Q: What does r2SCAN give for tetragonal AlAsRu2 (P4/mmm)?
A: The states at the Fermi level per eV per atom of its element (Ru 4d) is 0.29, the states at the Fermi level per eV per atom of its element (Al 3p) is 0.056, the states at the Fermi level per eV per atom of its element (As 4s) is 0.10 and the states at the Fermi level per eV per atom of its element (As 4p) is 0.094.